r2SCAN predicts that Hf2Zr2NbC4N (space group #194) has a magnetic moment of 0.0 μB per atom.